Task: estimate the RPBE-D3//r²SCAN+rVV10 result for HfCp2Me2 adsorbed on Si0.5Ge0.5(100)-(2×1), with one H on each dimer atom (undissociated, 0.82 molecules/nm²) (remark: not checked against measurements; one random arrangement of the alloy).
Answer: adsorption energy (negative if bound) -0.54 eV

Task: estimate the PBE0-D3(BJ) result for gaseous RuI3.
Answer: energy of the sextet relative to the quartet 16.5 kJ/mol and energy of the doublet relative to the quartet 40.6 kJ/mol

Q: What does r²SCAN+rVV10 give for the reaction O-H* + BCl3 → O-BCl2* + HCl (first ligand exchange) on amorphous SiO$_{2}$ with a surface OH concentration of 4.1 per nm² (1.45 nm² slab cell) (remark: one patch of a glass that a learned potential made)?
A: The Bader charge of the reacting B atom at the transition state is 2.17 e and the Bader charge of the reacting Cl atom at the transition state is -0.64 e.

Task: estimate the RPBE result for a single Cu adatom at a close-packed step, with Bi in every second site of its edge, of Cu(100) (remark: the adatom is metastable, as it's lower once it enters or rearranges the surface; the added element's arrangement is assumed).
Answer: energy at the step's foot relative to the terrace -0.253 eV

Q: What does r²SCAN on r²SCAN+rVV10 geometries give for a Si atom (in C6H15O3Si; bonded to 3 O, and to O of the surface) of the adsorbed product of the step O-H* + Si(OEt)4 → O-Si(OEt)3* + EtOH on hydroxylated α-Al$_{2}$O$_{3}$(0001) slab carrying 15.3 bridging OH groups per square nanometer of surface (adsorbed at an areal density of 0.73/nm²) (remark: the product may have lower forms)?
A: The Bader charge of Si (ground state) is 3.20 e, the Bader charge of Si (with the core hole, counting its charge) is 3.42 e and the adsorbate's gain of Bader electrons with the core hole (which overstates the charge transfer) is 0.27.

Task: estimate the HSE06 on r²SCAN geometries result for a Ga atom (bonded to 4 O; 3.59 Å from the defect) at an O vacancy (charge 0; the missing O was bonded to 1 In and 3 Zn; nearest metals Zn at 1.5 Å, Zn at 1.7 Å, In at 1.9 Å, Zn at 2.5 Å and Zn at 3.6 Å) in amorphous In-Ga-Zn-O (In:Ga:Zn = 1:1:4) (remark: such values missed their lab check; a learned potential made the glass).
Answer: quadrupole coupling C_Q of ⁷¹Ga 11.6 MHz

Task: estimate the LAK on r²SCAN geometries result for an O atom (neighbours In at 2.10 Å (which has 5 O), In at 2.11 Å (5 O), In at 2.17 Å (6 O); H at 2.09 Å; 2.09 Å from the defect) at interstitial H (charge 0; as H on metal; nearest metals Zn at 1.8 Å, Ga at 2.6 Å, Zn at 2.8 Å, In at 2.8 Å and In at 3.1 Å) in amorphous In-Ga-Zn-O (In:Ga:Zn = 4:2:3) (remark: a learned potential made the glass; the structure isn't a minimum in HSE06; this form is never the stable one in HSE06).
Answer: isotropic ¹⁷O hyperfine coupling -53.5 MHz, principal ¹⁷O hyperfine value (smallest in size) -36.3 MHz, principal ¹⁷O hyperfine value (middle in size) -36.5 MHz and principal ¹⁷O hyperfine value (largest in size) -87.7 MHz

Task: estimate the r²SCAN result for a $\mathrm{N_{O}}$ center in bixbyite In$_{2}$O$_{3}$ (ground-state structure at each charge state q) (remark: not checked against measurements).
Answer: transition level above valence band (0/-1) 1.28 eV, pressure coefficient of the transition level's height above the valence band (0/-1) 5 meV/GPa and pressure coefficient of the transition level's depth below the conduction band (0/-1) 28 meV/GPa

Q: What does harmonic transition-state theory on r²SCAN+rVV10//rev-vdW-DF2 give for the reaction RhF6* + SiI3* → RhF5* + SiFI3* on Si-terminated MnP-type RhSi(011) (axes b < a < c) (remark: the same calculation in rev-vdW-DF2 missed its lab check on barriers; only an estimate, as no saddle converged; a reactant or product has no intact minimum; further bonds break past the saddle)?
A: The log10 of the backward rate constant in s⁻¹ (300 °C, per site at unit coverages) is -3.9.

Q: What does HSE give for a $\mathrm{Zr_{La}}$-$\mathrm{V_{La}}$ pair in A-La$_{2}$O$_{3}$ (lowest-energy structure on the migration pathway) (remark: a rival form or path lies close; not checked against measurements)?
A: The lowest principal value of the elastic dipole (positive if it expands the crystal) (charge -2, Fermi level at the valence band top) is -4.4 eV, the middle principal value of the elastic dipole (positive if it expands the crystal) (charge -2, Fermi level at the valence band top) is 1.1 eV and the highest principal value of the elastic dipole (positive if it expands the crystal) (charge -2, Fermi level at the valence band top) is 3.0 eV.

Q: What does r²SCAN give for Rh on Ti's site in tetragonal BaTiO3 (P4mm) (remark: the perfect host is probably unstable at 0 K)?
A: The Bader charge of the Rh atom (defect charge +2) is 1.95 e, the Bader charge of the Rh atom (defect charge +1) is 1.79 e, the Bader charge of the Rh atom (defect charge 0) is 1.62 e, the Bader charge of the Rh atom (defect charge -1) is 1.40 e and the Bader charge of the Rh atom (defect charge -2) is 1.13 e.

Task: estimate the r²SCAN result for a $\mathrm{Nb_{Hf}}$-$\mathrm{V_{O}}$ pair in monoclinic HfO$_{2}$ (P2$_{1}$/c, no. 14) (O site with 4 Hf ligands, mean bond length 2.20 Å, net spin moment 1 μB when the charge is 0 and 2 μB when it is -1) (remark: such energies were too low in their lab check).
Answer: vertical photoionization energy (electron release from charge -1) 1.50 eV

Task: estimate the ωB97M-V/C-PCM//B3LYP-D4 result for aqueous Si–N bond cleavage by HF$_{2}$⁻ at a SiF-NH corner site of the Si$_{4}$(NH)$_{6}$ cage model of silicon nitride (other corners H-terminated) (3 additional explicit H₂O, etchant at 1 mol L⁻¹, associative reaction path) (remark: this method missed its lab check).
Answer: Gibbs energy of the reactant complex relative to the separated reactants (25 °C) 36.2 kJ/mol, Gibbs energy of the first transition state relative to the separated reactants (Si-F forms and H transfer, 25 °C) 50.2 kJ/mol, Gibbs energy of the first intermediate relative to the separated reactants (adduct, 25 °C) -12.7 kJ/mol, Gibbs energy of the second intermediate relative to the separated reactants (adduct, 25 °C) -18.4 kJ/mol, Gibbs energy of the second transition state relative to the separated reactants (Si-N breaks, 25 °C) -16.7 kJ/mol and Gibbs energy of the product complex relative to the separated reactants (25 °C) -91.4 kJ/mol

Q: What does r²SCAN give for P on Si's site next to P on Si's site in beta-Si3N4 (P63/m) (in its lowest form at each charge) (remark: not checked against measurements)?
A: The lowest principal value of the elastic dipole (positive if it expands the crystal) (charge 0) is -11.8 eV, the middle principal value of the elastic dipole (positive if it expands the crystal) (charge 0) is -0.8 eV and the highest principal value of the elastic dipole (positive if it expands the crystal) (charge 0) is 5.3 eV.

Task: estimate the harmonic transition-state theory on optB88-vdW//rev-vdW-DF2 result for the reaction cyclo[C(CH)CHCHCHCH]* → cyclo[C(C)CHCHCHCH]* + H* on Rh(111) (remark: the same calculation in rev-vdW-DF2 missed its lab check on barriers).
Answer: log10 of the forward rate constant in s⁻¹ (200 °C) 7.3, log10 of the forward rate constant in s⁻¹ (300 °C) 8.4, log10 of the forward rate constant in s⁻¹ (400 °C) 9.1 and log10 of the backward rate constant in s⁻¹ (300 °C, per site at unit coverages) 8.1

Q: What does B2GP-PLYP-D3(BJ)//ωB97X-D3(BJ) give for the gas-phase dissociative ionization e⁻ + MoCp(CO)2(NO) → MoCp(CO)2 + NO⁺ + 2 e⁻ (remark: not checked against measurements)?
A: The thermochemical threshold energy at 0 K is 13.35 eV.

Task: estimate the HSE result for one N atom replacing one O atom in amorphous In-Ga-Zn oxide (In:Ga:Zn atomic ratio 1:1:2) (O site, original bond lengths 1.83 Å (Ga) and 1.95, 1.97, 2.05 Å (Zn)) (remark: a learned potential made the glass; not checked against measurements, and a related check on crystals missed; a single hole may be bound too weakly; one site in one model).
Answer: effective correlation energy U 0.26 eV

Task: estimate the r²SCAN+rVV10 result for Mo_2/NiAl(110) (clean surface) (most stable isomer lying flat on the surface).
Answer: shortest Mo-Mo distance within the cluster 2.07 Å, shortest distance to a surface Ni atom 2.48 Å, net Bader charge on the cluster -0.33 e, net Hirshfeld spin moment on the cluster 0.1 μB and adhesion energy against the free cluster frozen in this shape (positive if bound) 4.89 eV

Task: estimate the r²SCAN+rVV10 result for bilayer PtSe$_{2}$ in the antiparallel AbC CbA configuration (under 4 GPa of vertical compressive stress, atomic planes lettered upward, capitals mark anions) (remark: not checked against measurements).
Answer: energy (enthalpy) relative to AbC AcB stacking 348.22 meV per unit cell and interlayer spacing between the facing atomic planes 3.371 Å

Task: estimate the DLPNO-CCSD(T)/CBS//B3LYP-D4 plus ωB97M-V/SMD solvation result for the aqueous cleavage of the Si-Cl bond of Si(SiH3)3-Cl (a cluster model of silicon after a halogen's etch) by acid hydrolysis with H3O⁺ (3 further explicit waters, etchant at 1 mol/L, associative path) (remark: this method missed its lab check; the change with temperature is unreliable; probably too high, as the hydronium must stay beside the bond).
Answer: log10 of the Eyring rate per bond in s⁻¹ (80 °C, 1 mol/L of etchant) -2.6 and log10 of the Eyring rate per bond in s⁻¹ (160 °C, 1 mol/L of etchant) -1.7

Q: What does ωB97M-V//ωB97X-D3(BJ) give for gaseous Mo(SiH3O)(OH)F2 (remark: the singlet is spin-contaminated, so the true gap may be twice this)?
A: The energy of the singlet relative to the triplet is 33.0 kJ/mol.

Task: estimate the r²SCAN-D4//ωB97X-D3(BJ) result for the gas-phase dissociation WOCl4(PMe3) → WCl4(PMe3) + O (remark: not checked against measurements).
Answer: bond dissociation energy at 0 K 5.81 eV

Q: What does optB88-vdW//rev-vdW-DF2 give for the reaction Hf(cyclo[CCHCHCHCH])* → Hf* + cyclo[CCHCHCHCH]* on Si-terminated HfSi(210) (axes b < c < a) (remark: the same calculation in rev-vdW-DF2 missed its lab check)?
A: The activation barrier from the adsorbed reactant is 2.61 eV.

Task: estimate the B2GP-PLYP-D3(BJ)//ωB97X-D3(BJ) result for the electron-induced dipolar dissociation of gaseous ZrH$_{3}$Cl into H⁻ and ZrH$_{2}$Cl⁺ (remark: not checked against measurements).
Answer: thermochemical threshold energy at 0 K 9.95 eV